Formula  Case  Theory  Remark  Solute-induced increase in specific grain boundary resistance [fΩ m²]  Specific resistance (resistance × area) [fΩ m²]  Mean electron reflectivity [%]  Specific Landauer conductance (per unit area) [×10¹⁵ S/m²]
C-containing Σ = 17 (530)[001] symmetrical tilt boundary in BCC Mo  interstitial, 1.15 solute atoms/nm²  r2SCAN + Landauer transport  this method missed its lab check on pure metals' clean boundaries; may not be converged  -0.059  0.802  49.0  0.6107
boron-containing Σ = 5 (001) twist boundary in face-centred cubic Rh  interstitial, 1.38 solute atoms/nm²  LAK + Landauer transport  the same calculation in r2SCAN missed its lab check on pure metals' clean boundaries; the solute changed the boundary's structure; may not be converged  0.005  0.380  47.7  1.256